When Cu$_{2}$CdGeS$_{3}$Se [#8] is calculated with HSE03, the electron effective mass is 0.15 m_e.
When a neutral Mn vacancy defect in CaMg$_{2}$MnSe$_{4}$ (calcium magnesium manganese selenide) [#69] (periodic cell with 32 atoms) is calculated with r2SCAN meta-GGA, the net spin moment of the cell is 3 μB and the largest spin moment on one atom is 4.492 μB.
When the (010) face of La$_{2}$ScTiO$_{6}$ (lanthanum scandium titanium oxide) [#14] (11.3 Å thin film) is calculated with r2SCAN meta-GGA, the magnetic moment is 0.1 μB/atom.
When ordered Cd$_{0.5}$Hg$_{0.5}$Se [#15] is calculated with DFT (PBEsol), the hole mass (harmonic mean over directions) is 0.581 m_e.
When the (100) Hf$_{3}$C$_{2}$O surface [#12] (9.7 Å thin film) is calculated with v2-sregTM, the density of states within about 0.2 eV of the Fermi level is 0.527 states/eV per atom.
We ran GW (G0W0 from HSE06) on MgAl$_{2}$Se$_{3}$S [#8] and found that its calculated band gap is 3.9 eV.
We ran r²SCAN+rVV10 on a neutral Zn antisite on the Ga site in Ru-Pd-Zn-Ga compound RuPdZnGa [#216] (32-atom cell, chemical potentials of the pure elements) and found that its formation energy is 0.7 eV.
When a (010) film of GdSi (gadolinium monosilicide) (thickness ~8 Å, Zr replacing the outermost Gd atoms) is calculated with DFT (PBEsol), the work function is 4.2 eV.